According to GGA-PBEsol, Co diffusion along the Σ19 (331)[1-10] symmetric tilt grain boundary in fcc Cu (remark: the same calculation in r2SCAN missed its lab check) has an energy of the substitutional Co above the most stable state of Co there of 0.00 eV, an energy of the pair of substitutional Co and a vacancy on Cu sites above the most stable state of Co there of 0.90 eV and an energy of the Co interstitial or interstitialcy above the most stable state of Co there of 0.83 eV. At the GGA-PBEsol level, Co diffusion along the (11-21)[1-100] symmetric tilt grain boundary in hcp Ru (remark: the same calculation in r2SCAN missed its lab check) shows an energy of the substitutional Co above the most stable state of Co there of 0.00 eV and an energy of the pair of substitutional Co and a vacancy on Ru sites above the most stable state of Co there of 2.05 eV. According to r²SCAN, Co migration along the Ti-terminated Rh(111)/TiN(111) coincidence interface (16:13 coincidence cell, rotation angle 13.9°, TiN strained by -0.4% and -0.4%) (remark: this method missed its lab check; an idealized interface) has an energy of the substitutional Co above the most stable state of Co there of 0.00 eV and an energy of the pair of substitutional Co and a vacancy on Rh sites above the most stable state of Co there of 1.40 eV.